ωB97M-V//r2SCAN+rVV10 with a CCSD(T) cluster correction predicts that the etch step (*O)3Si(OH) + HF(g) + NH3(g) → (*O)3SiF + H2O(g) + NH3(g) (HF replacing OH, with NH3 as the proton's relay) on OH-terminated a-SiO<sub>2</sub>, 4.1 OH/nm² (initial first coordination shell of one Si: four O neighbors at 1.60, 1.63, 1.64, 1.64 Å, in-plane cell area 1.45 nm²) (remark: not checked against measurements; a proton is already shared or passed in the adsorbed state; one patch of a glass that a learned potential made; one site of one small amorphous model; the surface is metastable, as it has a lower form) has a co-adsorption energy of both molecules before reaction (negative if bound) of -1.55 eV.